First-principles data

With HSE06, we obtain for an N vacancy with added O near the interface of Si3N4 on the polar faces of GaN (1.4 Å into the amorphous Si3N4 from interface 2, the N face, (000-1), of GaN against Si3N4) (remark: one site in one model) a net spin moment (charge state +1) of 0.00 μB, a length of the O atom's shortest bond, to Si (charge state +1) of 1.616 Å and an intrinsic atomic orbital (IAO) charge of the O atom (charge state +1) of -0.88 e.